Calculations on Fe on Si's site in 4H-SiC (space group P63mc) (4H polytype, hexagonal (h) Si site, charge -1, 5 unpaired electrons, no free-carrier scattering, 1e20 defects/cm³) with PBEsol (partly with r2SCAN force constants) + T-matrix and Boltzmann transport (remark: the same calculation in r2SCAN missed its lab check on dopants that give free carriers; the defect's scattering is probably a little low; leaves out scattering by the defect's spin or reorientation) yield a mean defect scattering rate of 2 THz phonons of 0.18 ns⁻¹, a mean defect scattering rate of 3 THz phonons of 1.2 ns⁻¹, a mean defect scattering rate of 4 THz phonons of 6.4 ns⁻¹, a mean defect scattering rate of 6 THz phonons of 230 ns⁻¹, a mean defect scattering rate of 8 THz phonons of 99 ns⁻¹ and a mean defect scattering rate of 12 THz phonons of 83 ns⁻¹.